Computed values

Task: estimate the r2SCAN result for a (010) slab of PdF4 (palladium tetrafluoride) [Fdd2] (terminated by half a plane of F, with half a plane of F and Pd beneath) (remark: The electron affinity lies outside the usual range, so it may be wrong).
Answer: surface formation energy 0.38 J m⁻²

Task: estimate the r2SCAN result for the (01-15) surface of alpha-Sr3(PO4)2 [R-3m] (ending in O over 2 O).
Answer: surface formation energy 0.79 J m⁻²

Task: estimate the r2SCAN result for a (001) slab of Fe2SrP2 [I4/mmm] (terminated by half a plane of Sr, with P beneath).
Answer: surface formation energy 0.85 J m⁻²

Q: What does r2SCAN give for the (100) surface of HoCoGa [Pnma] (ending in Ho over Co)?
A: The surface formation energy is 1.66 J m⁻².